Calculated properties

- enargite (Cu3AsS4), (120) face: r2SCAN+rVV10 surface energy 0.45 J/m2
- orthorhombic CsBS6 (Pmn21): r2SCAN+rVV10 net spin moment 0.00 μB/atom
- tetragonal Cu9Mg2GaSn4Te16 (P-42m): r2SCAN+rVV10 shear modulus of elasticity 18 GPa, elastic modulus 47 GPa
- tetragonal Ca8Pa7TeF48 (I4mm): r²SCAN (remark: the magnetic order is undecided) maximum local magnetic moment 0.82 Bohr magnetons, magnetization 0.06 T
- orthorhombic DyAl3C3 (Pnma), anion: C: r2SCAN+rVV10 hydrolysis energy (forming CH4) -3.23 eV per H₂O
- MnPdTeO6 (P-31c), (0001) surface: r²SCAN surface energy 0.76 J/m2
- orthorhombic Pd3B (Cmcm), (131) face: r²SCAN work function 4.78 eV
- BaSc2Se4 (Pnma), (100) surface: r²SCAN surface energy 0.54 J/m2
- cubic Sr(NO3)2 (Pa-3), (100) face: r2SCAN+rVV10 surface energy 0.39 J/m2
- cubic RbNaTlGaF6 (F-43m): r²SCAN high-frequency dielectric constant ε∞ 2.49, lowest optical phonon frequency at Γ 60 cm^-1, frequency of the highest optical mode at the Γ point (LO–TO splitting included) 527 cm^-1
- CdIn4As4S (R3m): r2SCAN+rVV10 net spin moment 0.00 μB/atom
- kotulskite (PdTe): r²SCAN ρ 8.94 g/cm3, energy relative to competing phases 23 meV per atom, cohesive energy (E_coh) 3.54 eV atom⁻¹, electronic density of states at the Fermi level N(EF) 0.53 per eV per atom; vs expt.: density 9.18 g/cm³ (kotulskite, nickeline type), cohesive energy 626 kJ/mol (heats of formation)